Simulation summary

Cs2CoS2 (Ibam) | r²SCAN+rVV10 | shortest Co–S distance 2.33 Å | shortest Cs–S distance 3.45 Å
La5V2O12 (C2) | r²SCAN+U | shortest V–O distance 1.73 Å | shortest La–O distance 2.41 Å
copper(II) cyanamide (Cmcm) | DFT (r2SCAN) | shortest C–N distance 1.23 Å | shortest Cu–N distance 2.00 Å
Ca3MgFe2(CO3)6 (P-1) | r²SCAN+U | shortest C–O distance 1.28 Å | shortest Mg–O distance 2.08 Å | shortest Fe–O distance 2.10 Å | shortest Ca–O distance 2.35 Å